First-principles data

| Formula | Space group | Functional | Remark | Relative total energy (Pmmm phase taken as zero) [meV per atom] |
|---|---|---|---|---|
| CsSnI2Br perovskite | P4/mmm | r2SCAN+rVV10 | doubtful: it includes the strain energy of another functional's geometry | -23.84 |